{"compound": "NiSi2", "space_group": "Fm-3m", "system": "W substituting for Ni, 1 in 16", "method": "LDA", "remark": "doubtful", "DOS within ~0.4 eV of EF [states/eV per atom]": 0.319}
{"compound": "η-carbide-type Ti4Cu2O", "system": "substitutional Nb impurity at the Cu site (NbCu), 1 in 8", "method": "r²SCAN", "DOS within ~0.4 eV of EF [states/eV per atom]": 0.654, "near-EF spin polarization [%]": -7.66, "total magnetic moment per cell [Bohr magnetons]": 6.795, "maximum site-projected spin moment [Bohr magnetons]": 0.494}